Simulation summary

SiO2 (amorphous, ordinary density, from bond switching), reaction Si-O + HF → Si-F + H-O of one molecule with one Si-O bond, at one 1.61 Å bond picked as typical, with the attacked Si bonded to 4 O, and the leaving O to 2 Si at an angle of 141° to the bond by r²SCAN+rVV10 (remark: the glass is a bond-switching model; the highest of 2 saddles) → zero-point energy correction to the transition-state energy relative to the free gas and the empty glass 0.02 eV
gas-phase reaction Ru(C2H5)Cp(CO)2 + cyclo[NHSiH2NHSiH2] → Ru(cyclo[NSiH2NHSiH2])Cp(CO)2 + C2H6, second reactant: a molecular model of a silazane ring of two Si; surface modeled: silicon nitride by r²SCAN-D4//ωB97X-D3(BJ) (remark: not checked against measurements; a structure keeps a stray imaginary mode) → ΔH of reaction at 298 K 1.7 kJ/mol